* F⁺ fragment ion production via e⁻ + BFI → BI + F⁺ + 2e⁻ in the gas phase: PBE0-D3(BJ)//ωB97X-D3(BJ) (remark: not checked against measurements) minimum energy thermochemically required for the reaction at 0 K 23.24 eV
* gas-phase dissociative ionization e⁻ + NEtMe → CH3CH2NCH2⁺ + H + 2 e⁻, parent molecule: ethylmethylaminyl radical: CCSD(T)//ωB97X-D3(BJ) (remark: not checked against measurements) minimum energy thermochemically required for the reaction at 0 K 10.36 eV
* the gas-phase dissociative ionization e⁻ + AlMe(SiMe3) → Al(SiMe3)⁺ + CH3 + 2 e⁻: r2SCAN-D4//ωB97X-D3(BJ) (remark: not checked against measurements) minimum energy thermochemically required for the reaction at 0 K 8.69 eV
* the gas-phase ion-pair formation e⁻ + Rh(PH3) → Rh⁻ + PH3⁺ + e⁻: B2GP-PLYP-D3(BJ)//ωB97X-D3(BJ) (remark: not checked against measurements; an atom's spin-orbit lowering may be too small) minimum energy thermochemically required for the reaction at 0 K 10.72 eV
* the gas-phase ion-pair formation e⁻ + LaEtCl2 → LaCl2⁺ + C2H5⁻ + e⁻: r2SCAN-D4//ωB97X-D3(BJ) (remark: not checked against measurements) minimum energy thermochemically required for the reaction at 0 K 8.87 eV
* gas-phase dissociative electron attachment e⁻ + SbCl2(NMe2) → SbCl2 + NMe2⁻: ωB97M-V//ωB97X-D3(BJ) (remark: not checked against measurements) minimum energy thermochemically required for the reaction at 0 K 1.90 eV
* gas-phase dissociative electron attachment e⁻ + Hf(OMe)4(CO) → Hf(OMe)3(CO)⁻ + OCH3: r2SCAN-D4//ωB97X-D3(BJ) (remark: not checked against measurements) minimum energy thermochemically required for the reaction at 0 K 3.16 eV
* gas-phase dissociative ionization e⁻ + Ru(allyl)(cod) → Ru(cod) + allyl⁺ + 2 e⁻, cod: 1,5-cyclooctadiene: ωB97M-V//ωB97X-D3(BJ) (remark: not checked against measurements) minimum energy thermochemically required for the reaction at 0 K 10.82 eV
* gas-phase dissociative electron attachment e⁻ + BH2(NHMe) → BH(NHMe) + H⁻: ωB97M-V//ωB97X-D3(BJ) (remark: not checked against measurements) minimum energy thermochemically required for the reaction at 0 K 3.81 eV
* dissociative attachment of a free electron to C₂HF (gas phase, products C₂H⁻ and F), parent molecule: fluoroacetylene: CCSD(T)//ωB97X-D3(BJ) (remark: not checked against measurements) minimum energy thermochemically required for the reaction at 0 K 2.54 eV
* the gas-phase dissociative electron attachment e⁻ + ZrCp(OH)2 → ZrCp(OH)⁻ + OH: r2SCAN-D4//ωB97X-D3(BJ) (remark: not checked against measurements; a ground state's spin is unsure) minimum energy thermochemically required for the reaction at 0 K 4.92 eV
* the gas-phase dissociative electron attachment e⁻ + SnMeBr3 → SnBr3 + CH3⁻: B2GP-PLYP-D3(BJ)//ωB97X-D3(BJ) (remark: not checked against measurements) minimum energy thermochemically required for the reaction at 0 K 2.76 eV
* gas-phase dissociative ionization e⁻ + GeMe3(NH2) → GeMe2(NH2)⁺ + CH3 + 2 e⁻: ωB97M-V//ωB97X-D3(BJ) (remark: not checked against measurements) minimum energy thermochemically required for the reaction at 0 K 9.24 eV
* gas-phase dissociative electron attachment e⁻ + AlCl(SMe) → AlCl + SMe⁻: B2GP-PLYP-D3(BJ)//ωB97X-D3(BJ) (remark: not checked against measurements) minimum energy thermochemically required for the reaction at 0 K 0.07 eV
* gas-phase ion-pair formation e⁻ + Al(EtCp)Me → Al(EtCp)⁺ + CH3⁻ + e⁻: PBE0-D3(BJ)//ωB97X-D3(BJ) (remark: not checked against measurements) minimum energy thermochemically required for the reaction at 0 K 8.48 eV
* gas-phase ion-pair formation e⁻ + AsH(NHMe)2 → AsH(NHMe)⁻ + NHMe⁺ (rearranged) + e⁻: ωB97M-V//ωB97X-D3(BJ) (remark: not checked against measurements) minimum energy thermochemically required for the reaction at 0 K 7.67 eV
* gas-phase dissociative ionization e⁻ + Rh(CO)(CNMe) → Rh(CO) + CNMe⁺ + 2 e⁻, CNMe: methyl isocyanide: ωB97M-V//ωB97X-D3(BJ) (remark: not checked against measurements) minimum energy thermochemically required for the reaction at 0 K 13.09 eV
* reaction BiOF(g) + e⁻ → BiF⁺(g) + O⁻(g) + e⁻: CCSD(T)//ωB97X-D3(BJ) (remark: not checked against measurements) minimum energy thermochemically required for the reaction at 0 K 10.65 eV
* Br⁺ fragment ion production via e⁻ + WBr₄ → WBr₃ + Br⁺ + 2e⁻ in the gas phase: r2SCAN-D4//ωB97X-D3(BJ) (remark: not checked against measurements) minimum energy thermochemically required for the reaction at 0 K 15.30 eV
* the gas-phase dissociative electron attachment e⁻ + Ru(chd)(CO)2 → Ru(chd)(CO)⁻ + CO, chd: 1,3-cyclohexadiene: ωB97M-V//ωB97X-D3(BJ) (remark: not checked against measurements) minimum energy thermochemically required for the reaction at 0 K 1.04 eV
* gas-phase dissociative ionization e⁻ + Zn(MeCp)2 → Zn(MeCp) + MeCp⁺ + 2 e⁻: PBE0-D3(BJ)//ωB97X-D3(BJ) (remark: not checked against measurements; a ground state's spin is unsure) minimum energy thermochemically required for the reaction at 0 K 10.33 eV
* reaction SiCl₂I₂(g) + e⁻ → SiClI₂⁺(g) + Cl⁻(g) + e⁻: ωB97M-V//ωB97X-D3(BJ) (remark: not checked against measurements) minimum energy thermochemically required for the reaction at 0 K 8.25 eV
* gas-phase dissociative ionization e⁻ + GaMe2(NMe3) → GaMe(NMe3) + CH3⁺ + 2 e⁻: ωB97M-V//ωB97X-D3(BJ) (remark: not checked against measurements) minimum energy thermochemically required for the reaction at 0 K 11.38 eV
* the gas-phase dissociative electron attachment e⁻ + MoBr → Mo⁻ + Br: B2GP-PLYP-D3(BJ)//ωB97X-D3(BJ) (remark: not checked against measurements; includes a large, rough spin-orbit shift) minimum energy thermochemically required for the reaction at 0 K 2.75 eV